Simulation summary

ordered Hf0.8Zr0.2Se2 [C2/m] by r²SCAN+D3(BJ) => mean spacing of the layers 6.193 Å
SrFe2As2 (strontium iron arsenide), (101) film, about 8 Å thick by LDA (remark: doubtful) => work function 3.71 eV
CdI2-type stannic selenide, sheet, 1 layer by PBE+D3(BJ) => cleavage energy 0.36 J/m2
ordered W0.5Mo0.5S1.5Te0.5 [P3m1], substitutional Se on the S site (site 5 of 6), 1 in 18 by LDA (remark: doubtful: it includes the strain energy of another functional's geometry) => substitution energy 0.44 eV
omega-phase zirconium, neutral C in an interstitial position, 36-atom cell, from the pure elements by PET-OMAD-S (machine-learned potential) => formation energy -1.38 eV
Si2GeC [P-4m2] by GFN1-xTB (tight binding) => density of states within about 0.4 eV of the Fermi level 0.111 states/eV per atom
SnPdCu2 [P21/m], (010) face, 8.8 Å film by r²SCAN => work function 4.66 eV
ordered TiGe0.5Si1.5 [C2221], (110) face, 11.9 Å film by PBEsol => work function 4.81 eV
TaNbC2 [R-3m], (11-20) surface, 6.3 Å film by r²SCAN => surface energy 3.37 J/m2
IrWO4 [P-421m], (100) face, 6.9 Å film by LDA => density of states within about 0.2 eV of the Fermi level 0.374 states/eV per atom
alpha-quartz silicon(IV) oxide, (10-10) face, 10.0 Å film by HSE06 => ionization potential 9.05 eV [expt.: SiO2 (amorphous): ionisation energy = 9.4 eV]
Al5InN6 [P3m1] by LDA => theoretical widest gap near the Fermi level 1.550 eV, theoretical gap between filled and empty levels 1.550 eV
Zr2Fe [I4/mcm], neutral Fe interstitial, 24-atom cell by PBEsol => largest shift of a host atom 0.283 Å
AlGa2ScO6 [R3] by PBE => electron effective mass 0.35 m_e
Al8RuTaTi2 [Amm2] by PBE => lattice constant a 7.796 Å, lattice constant b 3.984 Å, lattice constant c 12.13 Å
Li2TaNbO6 [R3], neutral Nb vacancy, 40-atom cell by PBE => largest spin moment on one atom 0.815 μB